First-principles data

Tl4(CO3)Cl2 (Pmm2)
functional: r²SCAN+rVV10
ρ: 7.07 g/cm3
cohesive energy: 4.03 eV/atom

IrTeBr (F-43m)
functional: r²SCAN+rVV10
ρ: 8.20 g/cm3
cohesive energy: 4.15 eV/atom

Ti3Ni3BP2 (P-62m)
functional: r2SCAN
ρ: 6.20 g/cm3
energy above the convex hull of competing phases: 73 meV per atom
cohesive energy: 5.50 eV/atom
D(E_F): 0.55 per eV per atom

protactinium indium germanide Pa2InGe2 (P4/mbm), spin polarization neglected
functional: r2SCAN
ρ: 10.74 g/cm3
cohesive energy: 4.92 eV/atom
D(E_F): 1.34 per eV per atom

Zr2NH (P3m1)
functional: r2SCAN
ρ: 6.54 g/cm3
energy above the convex hull of competing phases: -49 meV per atom
cohesive energy: 5.92 eV/atom
D(E_F): 0.20 per eV per atom

Ti5Be2B4 (P-4m2)
functional: r2SCAN
ρ: 4.18 g/cm3
energy above the convex hull of competing phases: 50 meV per atom
cohesive energy: 5.74 eV/atom
D(E_F): 0.31 per eV per atom

potassium ruthenium sulfide KRuS2 (I-42d)
functional: r2SCAN
ρ: 3.55 g/cm3
cohesive energy: 4.00 eV/atom
D(E_F): 0.487 per eV per atom

lanthanum cobalt germanide LaCoGe (P4/nmm)
functional: r2SCAN
ρ: 7.15 g/cm3
D(E_F): 0.44 per eV per atom

SrMn2O4 (Ama2)
functional: PBE+U
ρ: 5.02 g/cm3

cesium silver chloride Cs4AgCl5 (Amm2)
functional: r²SCAN+rVV10
ρ: 4.23 g/cm3
energy above the convex hull of competing phases: 26 meV per atom
cohesive energy: 3.27 eV/atom

Tl3SnSbSe4 (Cm)
functional: r²SCAN+rVV10
ρ: 7.04 g/cm3
energy above the convex hull of competing phases: 64 meV per atom
cohesive energy: 3.05 eV/atom

rubidium lithium vanadium selenide Rb2LiVSe4 (Fddd)
functional: PBE
ρ: 3.48 g/cm3
energy above the convex hull of competing phases: -66 meV per atom
cohesive energy: 3.46 eV/atom

PbIrO3 (Fd-3m)
functional: PBE
ρ: 10.70 g/cm3
energy above the convex hull of competing phases: 49 meV per atom
cohesive energy: 4.82 eV/atom
D(E_F): 0.60 per eV per atom

cesium hexafluoroaurate(V) (CsAuF6) (R-3)
functional: r2SCAN
ρ: 5.19 g/cm3
cohesive energy: 2.89 eV/atom

EuF2 (P4/nmm)
functional: r2SCAN
ρ: 7.06 g/cm3
energy above the convex hull of competing phases: 49 meV per atom
cohesive energy: 5.35 eV/atom
experimental value: EuF2 (cubic, Fm-3m): density 6.5 g/cm³

cesium vanadium selenide Cs3VSe4 (Pnma)
functional: r²SCAN+rVV10
ρ: 4.30 g/cm3
energy above the convex hull of competing phases: -71 meV per atom
cohesive energy: 3.59 eV/atom